| compound | symmetry | case | method | remark | result |
|---|---|---|---|---|---|
| ScPt4Al3 | R-3m | neutral Pt-on-Sc antisite, 32-atom cell, from the pure elements | HSE | doubtful: it includes the strain energy of another functional's geometry | E_f 2.1 eV |
| lanthanum cobalt palladium phosphide (LaCoPdP2) | - | thin (110)-oriented layer, about 8 Å thick ({100} on the underlying tetragonal axes) | r²SCAN | - | computed electronic band gap 0.0 eV |
| Ti4W | P21/m | (010) surface, 6.9 Å film | GGA-PBEsol | - | computed electronic band gap 0.0 eV |
| Heusler HfNi2Al | Fm-3m | (110) surface, 4.3 Å film | WC | - | density of states within about 0.2 eV of the Fermi energy 0.942 states/eV per atom |